* Pd5Au2Bi (I4/mmm): DFT (r2SCAN) electrons per atom (filled shells, Pd 4d) 9.4, band centre from the Fermi level (filled shells, Pd 4d) -2.59 eV, electrons per atom (filled shells, Au 5d) 9.7, band centre from the Fermi level (filled shells, Au 5d) -4.11 eV, electrons per atom (filled shells, Bi 6s) 1.7, band centre from the Fermi level (filled shells, Bi 6s) -11.60 eV
* CdCr2Se3S (Imm2): DFT (r2SCAN) electrons per atom (filled shells, Cd 4d) 10, band centre from the valence band top (filled shells, Cd 4d) -8.40 eV, electrons per atom (filled shells, Cr 3d) 4.7, band centre from the valence band top (filled shells, Cr 3d) -2.09 eV, electrons per atom (filled shells, Se 4p) 4.8, band centre from the valence band top (filled shells, Se 4p) -2.66 eV
* LaScRuGe2 (I-4m2): DFT (r2SCAN) electrons per atom (filled shells, Ru 4d) 7.5, band centre from the Fermi level (filled shells, Ru 4d) -1.84 eV, electrons per atom (filled shells, Ge 4s) 1.3, band centre from the Fermi level (filled shells, Ge 4s) -8.70 eV, electrons per atom (filled shells, Ge 4p) 3.0, band centre from the Fermi level (filled shells, Ge 4p) -2.63 eV
* Sr5P2 (C2/c): r2SCAN+rVV10 electrons per atom (filled shells, P 3p) 4.9, band centre from the Fermi level (filled shells, P 3p) -2.62 eV
* La2Pd4GaAl3 (P-4m2): DFT (r2SCAN) electrons per atom (filled shells, La 5d) 2.0, band centre from the Fermi level (filled shells, La 5d) -2.37 eV, electrons per atom (filled shells, La 4f) 0.2, band centre from the Fermi level (filled shells, La 4f) -1.93 eV, electrons per atom (filled shells, Pd 4d) 9.3, band centre from the Fermi level (filled shells, Pd 4d) -3.60 eV
* Sr2Cu2Ga3 (C2/m): DFT (r2SCAN) electrons per atom (filled shells, Cu 3d) 9.7, band centre from the Fermi level (filled shells, Cu 3d) -3.47 eV, electrons per atom (filled shells, Ga 4s) 1.3, band centre from the Fermi level (filled shells, Ga 4s) -6.39 eV, electrons per atom (filled shells, Ga 4p) 2.7, band centre from the Fermi level (filled shells, Ga 4p) -2.75 eV
* Zr2VPd4As4 (Pm): DFT (r2SCAN) electrons per atom (filled shells, As 4s) 1.6, band centre from the Fermi level (filled shells, As 4s) -11.89 eV, electrons per atom (filled shells, As 4p) 3.7, band centre from the Fermi level (filled shells, As 4p) -4.00 eV
* Ba3MgGa2 (P2_1/c): DFT (r2SCAN) electrons per atom (filled shells, Ba 5p) 6.0, band centre from the Fermi level (filled shells, Ba 5p) -14.19 eV, electrons per atom (filled shells, Ga 4s) 1.6, band centre from the Fermi level (filled shells, Ga 4s) -5.63 eV, electrons per atom (filled shells, Ga 4p) 3.3, band centre from the Fermi level (filled shells, Ga 4p) -1.05 eV
* Cs2Mg(SCN)4·2H2O (C2/c): r2SCAN+rVV10 electrons per atom (filled shells, N 2p) 3.8, band centre from the valence band top (filled shells, N 2p) -3.38 eV, electrons per atom (filled shells, H 1s) 0.4, band centre from the valence band top (filled shells, H 1s) -8.31 eV, electrons per atom (filled shells, S 3p) 4.3, band centre from the valence band top (filled shells, S 3p) -1.82 eV
* K2Mn3V2O8(OH)2 (C2/m): r2SCAN+U electrons per atom (filled shells, O 2p) 5.0, band centre from the valence band top (filled shells, O 2p) -3.73 eV, electrons per atom (filled shells, H 1s) 0.3, band centre from the valence band top (filled shells, H 1s) -7.38 eV
* C5H6LiN3O3 (P2_1/c): r2SCAN+rVV10 electrons per atom (filled shells, H 1s) 0.5, band centre from the valence band top (filled shells, H 1s) -6.82 eV
* TaNiIr (P6_3/mmc): DFT (r2SCAN) electrons per atom (filled shells, Ta 5d) 4.0, band centre from the Fermi level (filled shells, Ta 5d) -3.96 eV, electrons per atom (filled shells, Ni 3d) 8.8, band centre from the Fermi level (filled shells, Ni 3d) -2.91 eV, electrons per atom (filled shells, Ir 5d) 7.9, band centre from the Fermi level (filled shells, Ir 5d) -4.03 eV